Calculated properties

Formula  Space group  System  Functional  Remark  Result
Cd5ZnS2Se4  P31m  -  MACE-MPA-0 (machine-learned potential)  -  elastic constant C<sub>44</sub> 13.24 GPa; Poisson's ratio (Hill) 0.347; longitudinal sound speed in the polycrystalline material 3.626 km/s; S-wave velocity of the polycrystalline material 1.757 km/s; Debye temperature from elastic wave velocities 194.1 K
Co<sub>3</sub>Si  P6<sub>3</sub>/mmc  indium on the silicon site, 1 in every 6 substituted  r2SCAN  doubtful: the cells may be in different spin or electronic states, so their differences needn't come from the stated change  a 4.970 Å; c-axis lattice parameter 4.126 Å; average bond length at the dopant site (12 nearest neighbors) 2.590 Å; per-atom volume change ΔV/V<sub>0</sub> 8.942 %
CrNi<sub>4</sub>(101) slab  I4/m  t<sub>film</sub> = 8.7 Å  r2SCAN+rVV10  doubtful: it includes the strain energy of another functional's geometry  surface energy γ 3.41 J/m²
LaNiCu<sub>2</sub>(11-20) slab  R3m  t<sub>film</sub> = 8.2 Å  PBEsol  -  vacuum work function 3.63 eV
IrPtSn4  P4/mmm  (101) surface, 3.7 Å film  SCAN+rVV10  doubtful  mean density of states in a window of roughly ±0.2 eV centred on E<sub>F</sub> 0.539 states/eV per atom
V<sub>5</sub>Mo(100) slab  Cmmm  t<sub>film</sub> = 4.2 Å  PBEsol  -  vacuum work function 4.70 eV
Sn<sub>2</sub>GeSe<sub>6</sub>  C2/m  2D form, 2-layer  PBEsol+D3  -  ionisation energy 5.69 eV
Sr4Mg5La  P4/mmm  -  PET-OMat-S (machine-learned potential)  without LO-TO splitting  highest optical phonon frequency at Γ 172 1/cm
Zr<sub>2</sub>Nb<sub>2</sub>Pd  I4/mmm  neutral missing palladium atom, 25 atoms per supercell, pure elements as reference  r2SCAN  -  E<sub>f</sub> 2.46 eV
Cd<sub>2</sub>HgSe<sub>2</sub>Te  Imm2  -  HSE06  -  calculated E<sub>g</sub> 0.71 eV
GaAl6PAs6  R3m  neutral As-on-Al antisite (site 3 of 6), 42-atom cell, from the pure elements  PET-MAD-S 1.6 (machine-learned potential)  -  E<sub>f</sub> 2.60 eV
Ga<sub>6</sub>N<sub>3</sub>PAs<sub>2</sub>  P31m  -  HSE06  -  calculated E<sub>g</sub> 0.00 eV